## BrCs2I5MnSr [I4mm, tetragonal]
DFT (PBEsol) results
remark: doubtful
m_e*: 1.57 m_0

## Ga2LiNaTe4 [I-4, tetragonal]
DFT (PBEsol) results
remark: doubtful
m_e*: 0.22 m_0

## GeMg2S4 [I-42m, tetragonal]
HSE06 hybrid DFT results
m_e*: 0.74 m_0

## Al2AsO8P [Cmmm, orthorhombic]
r2SCAN meta-GGA results
m_e*: 0.39 m_0

## Cu2NS8Sb [C2, monoclinic]
HSE06+D3(BJ) results
m_e*: 1.64 m_0

## Pb3S2Sn2Te3 [Cm, monoclinic]
r2SCAN meta-GGA results
remark: doubtful
m_e*: 0.16 m_0

## CaLa2SiO6 [R-3]
DFT (PBEsol) results
remark: doubtful
m_e*: 3.11 m_0

## Rb2P5N [Fmmm]
DFT (PBEsol) results
remark: doubtful
m_e*: 0.55 m_0

## S2SnSr [R-3m, rhombohedral]
LDA (VWN) results
m_e*: 0.25 m_0

## Mo4SSe5Te2 [Pm, monoclinic]
rVV10 results
remark: doubtful
m_e*: 0.64 m_0

## CaO6TeZn2 [R3, rhombohedral]
DFT (PBEsol) results
m_e*: 0.31 m_0

## Ag5H4F [R-3m]
r2SCAN+D3(BJ) results
remark: doubtful: the gap is so narrow that the bands may be inverted
m_e*: 0.07 m_0

## Rb2YSbTe4 [P2/m]
DFT-LDA results
m_e*: 0.20 m_0

## GeHgRb2Se4 [I-42m, tetragonal]
r2SCAN meta-GGA results
m_e*: 0.48 m_0

## Al3In2P2Sb3 [R3m, rhombohedral]
HSEsol results
remark: doubtful: the gap is so narrow that the bands may be inverted
m_e*: 0.10 m_0

## SrK2SiS3Se [P1]
DFT-LDA results
m_e*: 0.31 m_0

## MgTiIrGa [F-43m]
DFT-LDA results
m_e*: 0.84 m_0

## AlBiO6Sr2 [I4/m, tetragonal]
TASK results
m_e*: 0.41 m_0

## Na2P2Th [P-3m1, trigonal]
DFT (PBEsol) results
m_e*: 0.55 m_0

## GeO4Pb [P-421m, tetragonal]
HISS results
m_e*: 0.22 m_0

## HgGeO3 [R-3c]
r2SCAN meta-GGA results
m_e*: 0.13 m_0

## AcCsF4 [P4/mmm, tetragonal]
DFT (PBEsol) results
m_e*: 0.50 m_0

## Al2KNaPo3Te [C2, monoclinic]
r2SCAN+SOC results
m_e*: 0.32 m_0

## B2NP [Pmc21, orthorhombic]
rSCAN results
remark: doubtful
m_e*: 0.28 m_0